Simulation summary

Q: What does transition-state theory with Eckart tunneling on ωB97M-V//ωB97X-D3(BJ) give for the gas-phase reaction Al(CH3CH(CH3)O)(CH3)2 + Si(NH2)4 → Al(NHSi(NH2)3)(CH3CH(CH3)O)(CH3) + CH4 (second reactant: a molecular model of an amino group; surface modeled: silicon nitride) (remark: not checked against measurements)?
A: The log10(k_∞/k_coll) at 100 °C is -8.6, the log10(k_∞/k_coll) at 200 °C is -8.4, the log10(k_∞/k_coll) at 300 °C is -8.2 and the log10(k_∞/k_coll) at 400 °C is -8.1.

Q: What does transition-state theory on rev-vdW-DF2//r2SCAN+rVV10 give for the reaction Mo(PhEt)2 → C16H19Mo* + H* (by C-H scission; Mo(PhEt)2 = bis(ethylbenzene)molybdenum) at a full inhibitor layer of (dimethylamino)trimethylsilane (bound by SiMe3(NMe2) → SiC5H14N* + ½ H2; 2.0 per nm²) on clean Mo(110) surface (10 Pa gas pressure, 1.54 nm² cell) (remark: not checked against measurements; a structure isn't fully relaxed; an unconfirmed saddle; with estimated vibrations)?
A: The log10 of the reaction probability per surface collision at 250 °C is -10.6.

Task: estimate the transition-state theory on r2SCAN+rVV10 result for the reaction O-H* + HfCp(NMe2)3 → O-Hf(C5H5)(NMe2)2* + HNMe2 (HfCp(NMe2)3 = (cyclopentadienyl)tris(dimethylamido)hafnium) on a-MoO₃ surface (4.1 OH nm⁻²) representing the native oxide of molybdenum (10 Pa gas pressure, 1.46 nm² cell) (remark: this method missed its lab check on sticking probabilities; an upper limit; no saddle was found; one patch of a glass that a learned potential made).
Answer: log10 of the reaction probability per surface collision at 250 °C 0.0

Q: What does transition-state theory on r2SCAN+rVV10 give for the reaction [C4H10O3P]* + Mo(PhEt)2 → [C4H10O3P]Mo(PhEt)* + PhEt (Mo(PhEt)2 = bis(ethylbenzene)molybdenum) at a full inhibitor layer of butylphosphonic acid (bound by BuPO3H2 + OH* → PC4H10O3* + H2O; 5.4 per nm²), less one molecule per cell, on amorphous Al₂O₃ film surface with an areal OH density of 7.2/nm² (10 Pa gas pressure, 1.11 nm² cell) (remark: not checked against measurements; from a constrained structure, not a true saddle; one patch of a glass that a learned potential made; the products lie above the transition state; the reference layer relaxed to a lower form; the slab has a lower form; with estimated vibrations)?
A: The log10 of the reaction probability per surface collision at 250 °C is -23.2.

Q: What does transition-state theory with Eckart tunneling on ωB97M-V//ωB97X-D3(BJ) give for the gas-phase abstraction reaction of BBr₃ with SiCl₃ to give BBr₂ and SiBrCl₃?
A: The log10(k_∞/k_coll) at 100 °C is -12.4, the log10(k_∞/k_coll) at 200 °C is -11.0, the log10(k_∞/k_coll) at 300 °C is -10.1 and the log10(k_∞/k_coll) at 400 °C is -9.4.

Q: What does transition-state theory with Eckart tunneling on ωB97M-V//ωB97X-D3(BJ) give for the homogeneous gas reaction in which Ga(CH₃)₃ and SiH₂I₂ swap ligands to yield Ga(CH₃)₂I and SiH₂ICH₃ (remark: not checked against measurements)?
A: The log10(k_∞/k_coll) at 100 °C is -18.5, the log10(k_∞/k_coll) at 200 °C is -15.8, the log10(k_∞/k_coll) at 300 °C is -14.0 and the log10(k_∞/k_coll) at 400 °C is -12.7.

Q: What does transition-state theory on r2SCAN+rVV10 give for the reaction WCl5 → WCl4* + Cl* at a full inhibitor layer of bis(dimethylamino)dimethylsilane (bound by SiMe2(NMe2)2 → SiC4H12N* + C2H6N*; 1.3 per nm²), less one molecule per cell, on clean W(110) surface (10 Pa gas pressure, 1.48 nm² cell) (remark: not checked against measurements; from a constrained structure, not a true saddle; with estimated vibrations)?
A: The log10 of the reaction probability per surface collision at 400 °C is 0.0.

Q: What does transition-state theory on rev-vdW-DF2//r2SCAN+rVV10 give for the reaction N-H* + MoO2(acac)2 → N-MoO2(acac)* + Hacac (MoO2(acac)2 = bis(acetylacetonato)dioxomolybdenum) on AlN(0001) with a mixed 3:1 NH₂:NH₃ termination, one group on every top Al atom (10 Pa gas pressure, 1.00 nm² cell) (remark: this method missed its lab check on sticking probabilities; a higher saddle may lie on the way; an unconfirmed saddle; an upper limit; from a constrained structure, not a true saddle; the polar slab has an unscreened field)?
A: The log10 of the reaction probability per surface collision at 250 °C is -17.5.

Task: estimate the transition-state theory on r2SCAN+rVV10 result for the reaction O-H* + MoOF4 → O-MoOF3* + HF on amorphous HfO₂ film surface with an areal OH density of 6.7/nm² (10 Pa gas pressure, 1.19 nm² cell) (remark: this method missed its lab check on sticking probabilities; one patch of a glass that a learned potential made; the products lie above the transition state; the saddle covers only part of the step).
Answer: log10 of the reaction probability per surface collision at 250 °C 0.0

Q: What does transition-state theory with Eckart tunneling on ωB97M-V//ωB97X-D3(BJ) give for the gas-phase reaction CoCp(CO) + SiH3OH → CoH(OSiH3)Cp(CO) (second reactant: a molecular model of a lone silanol, in its smallest model; surface modeled: silica) (remark: not checked against measurements; needs a change of spin, so may be far slower)?
A: The log10 per-collision reaction probability (singlet PES, HPL, 100 °C) is -19.6, the log10 per-collision reaction probability (singlet PES, HPL, 200 °C) is -16.9, the log10 per-collision reaction probability (singlet PES, HPL, 300 °C) is -15.1 and the log10 per-collision reaction probability (singlet PES, HPL, 400 °C) is -13.8.

Task: estimate the transition-state theory with Eckart tunneling on ωB97M-V//ωB97X-D3(BJ) result for the gas-phase reaction Hf(N(CH3)2)3Cp + cyclo[CH2SiH2CH2SiH2] → Hf(CH2SiH2CH2SiH2N(CH3)2)(N(CH3)2)2Cp (second reactant: a molecular model of a carbosilane ring of two Si; surface modeled: a low-k organosilicate) (remark: not checked against measurements; another of the model's groups binds in the highest saddle, which may lie too low).
Answer: log10(k_∞/k_coll) at 100 °C -15.3, log10(k_∞/k_coll) at 200 °C -13.8, log10(k_∞/k_coll) at 300 °C -12.8 and log10(k_∞/k_coll) at 400 °C -12.1

Q: What does transition-state theory on optB88-vdW//r2SCAN+rVV10 give for the reaction MoCl5 → MoCl4* + Cl* at a full inhibitor layer of aniline (bound by aniline → C6H6N* + H*; 2.7 per nm²), less one molecule per cell, on bare NiSi(010), in the setting Pnma, whose b is the shortest axis (1.13 nm² cell, gas at 10 Pa) (remark: not checked against measurements; an upper limit; the slab has a lower form; with estimated vibrations)?
A: The log10 of the reaction probability per surface collision at 400 °C is 0.0.

Task: estimate the transition-state theory with Eckart tunneling on ωB97M-V//ωB97X-D3(BJ) result for the gas-phase reaction MoCl5 + Si(OH)(CH3)(OSiH3)2 → Mo(OSi(CH3)(OSiH3)2)Cl4 + HCl (second reactant: a molecular model of a silanol beside a methyl; surface modeled: a low-k organosilicate) (remark: not checked against measurements; overstated, as the saddle lies below the reactants).
Answer: log10(k_∞/k_coll) at 100 °C -6.7, log10(k_∞/k_coll) at 200 °C -6.9, log10(k_∞/k_coll) at 300 °C -7.0 and log10(k_∞/k_coll) at 400 °C -7.1

Q: What does transition-state theory with Eckart tunneling on ωB97M-V//ωB97X-D3(BJ) give for the homogeneous gas-phase protolytic reaction between TaBr₅ and N₂H₄ producing Ta(NH₂NH)Br₄ and HBr (remark: this method missed its lab check on rates; overstated, as the saddle lies below the reactants)?
A: The log10(k_∞/k_coll) at 100 °C is -2.8, the log10(k_∞/k_coll) at 200 °C is -3.6, the log10(k_∞/k_coll) at 300 °C is -4.0 and the log10(k_∞/k_coll) at 400 °C is -4.4.

Task: estimate the transition-state theory with Eckart tunneling on ωB97M-V//ωB97X-D3(BJ) result for the gas-phase abstraction reaction of Al(CH₃)₂Cl with CH₃ to give Al(CH₂)(CH₃)Cl and CH₄.
Answer: log10(k_∞/k_coll) at 100 °C -9.6, log10(k_∞/k_coll) at 200 °C -8.5, log10(k_∞/k_coll) at 300 °C -7.8 and log10(k_∞/k_coll) at 400 °C -7.2

Task: estimate the transition-state theory on rev-vdW-DF2//r2SCAN+rVV10 result for the reaction C2H5S* + H2O → EtSH + OH* at a full inhibitor layer of ethanethiol (bound by EtSH → C2H5S* + ½ H2; 6.3 per nm²) on clean Ru(0001) surface (10 Pa gas pressure, 1.57 nm² cell) (remark: r2SCAN+rVV10 missed its lab check on layers' densities and losses; no saddle was found).
Answer: log10 of the reaction probability per surface collision at 250 °C -11.7

Q: What does transition-state theory with Eckart tunneling on ωB97M-V//ωB97X-D3(BJ) give for the gas-phase reaction Al(CH3)3 + cyclo[OSiH2OSiH2OSiH2] → Al(OSiH2OSiH2OSiH2CH3)(CH3)2 (second reactant: a molecular model of a siloxane ring of three Si; surface modeled: silica) (remark: not checked against measurements)?
A: The log10(k_∞/k_coll) at 100 °C is -9.5, the log10(k_∞/k_coll) at 200 °C is -8.6, the log10(k_∞/k_coll) at 300 °C is -8.0 and the log10(k_∞/k_coll) at 400 °C is -7.6.

Q: What does transition-state theory on optB88-vdW//r2SCAN+rVV10 give for the reaction [C5H13O2Si]* + Ru(PhEt)(Et-chd) → [C5H13O2Si]Ru(PhEt)* + Et-chd (Ru(PhEt)(Et-chd) = (1-ethyl-1,4-cyclohexadiene)(ethylbenzene)ruthenium) at a full inhibitor layer of trimethoxy(propyl)silane (bound by Si(nPr)(OMe)3 + H* → SiC5H13O2* + CH4O; 2.8 per nm²) on amorphous SiO2 with 4.1 OH per nm² (1.45 nm² cell, gas at 10 Pa) (remark: not checked against measurements; from a constrained structure, not a true saddle; one patch of a glass that a learned potential made; the constraint may raise the top; the slab has a lower form; the true top may be higher; with estimated vibrations)?
A: The log10 of the reaction probability per surface collision at 250 °C is -26.8.

Q: What does transition-state theory with Eckart tunneling on ωB97M-V//ωB97X-D3(BJ) give for the homogeneous gas reaction in which Nb(CH₃)₃Cl₂ and AlH₃ swap ligands to yield NbH(CH₃)₂Cl₂ and AlH₂(CH₃) (remark: not checked against measurements; overstated, as the saddle lies below the reactants)?
A: The log10(k_∞/k_coll) at 100 °C is 0.0, the log10(k_∞/k_coll) at 200 °C is -0.1, the log10(k_∞/k_coll) at 300 °C is -0.4 and the log10(k_∞/k_coll) at 400 °C is -0.9.

Task: estimate the transition-state theory on optB88-vdW//r2SCAN+rVV10 result for the reaction [C2H5O]* + MoCl5 → Cl* + [C2H5O]MoCl4 at a full inhibitor layer of ethanol (bound by EtOH + OH* → C2H5O* + H2O; 5.6 per nm²) on Cu₂O(100) model of the Cu native oxide, with 5.6 bridging OH sites per nm² (10 Pa gas pressure, 1.43 nm² cell) (remark: not checked against measurements; from a constrained structure, not a true saddle; with estimated vibrations).
Answer: log10 of the reaction probability per surface collision at 400 °C -4.3

Q: What does transition-state theory with Eckart tunneling on ωB97M-V//ωB97X-D3(BJ) (ωB97X-V for some structures) give for the gas-phase oxidative addition Ru(PhEt) + NH3 → RuH(PhEt)(NH2) (PhEt: ethylbenzene) (remark: this method missed its lab check on rates; needs a change of spin, so may be far slower; may be far slower at low pressure)?
A: The decadic logarithm of the limiting high-pressure reaction probability per collision for the S = 1 pathway at 100 °C is -6.4, the decadic logarithm of the limiting high-pressure reaction probability per collision for the S = 1 pathway at 200 °C is -5.9, the decadic logarithm of the limiting high-pressure reaction probability per collision for the S = 1 pathway at 300 °C is -5.6 and the decadic logarithm of the limiting high-pressure reaction probability per collision for the S = 1 pathway at 400 °C is -5.3.

Task: estimate the transition-state theory with Eckart tunneling on ωB97M-V//ωB97X-D3(BJ) result for the gas-phase ligand exchange Ru(Me-amd)2(CO)2 + Si2H6 → RuH(Me-amd)(CO)2 + CH3NC(CH3)N(CH3)SiH2SiH3 (Me-amd: N,N'-dimethylacetamidinate) (remark: not checked against measurements).
Answer: log10(k_∞/k_coll) at 100 °C -17.5, log10(k_∞/k_coll) at 200 °C -15.4, log10(k_∞/k_coll) at 300 °C -13.9 and log10(k_∞/k_coll) at 400 °C -12.8

Task: estimate the transition-state theory with Eckart tunneling on ωB97M-V//ωB97X-D3(BJ) result for the gas-phase reaction Hf(CH3O)(MeCp)2(CH3) + SiH3OH → Hf(OSiH3)(CH3O)(MeCp)(CH3) + MeCpH (second reactant: a molecular model of a lone silanol, in its smallest model; surface modeled: silica; MeCpH: 1-methylcyclopentadiene) (remark: not checked against measurements).
Answer: log10(k_∞/k_coll) at 100 °C -13.3, log10(k_∞/k_coll) at 200 °C -11.9, log10(k_∞/k_coll) at 300 °C -11.0 and log10(k_∞/k_coll) at 400 °C -10.3

Task: estimate the transition-state theory on rev-vdW-DF2//r2SCAN+rVV10 result for the reaction MoO2Cl2 → MoO2Cl* + Cl* at a full inhibitor layer of trimethoxy(propyl)silane (bound by Si(nPr)(OMe)3 → SiC5H13O2* + CH3O*; 1.3 per nm²), less one molecule per cell, on bare C54-TiSi2(001) (1.57 nm² cell, gas at 10 Pa) (remark: not checked against measurements; an upper limit; the inhibitors move aside, over an unknown barrier; the slab has a lower form; with estimated vibrations).
Answer: log10 of the reaction probability per surface collision at 400 °C 0.0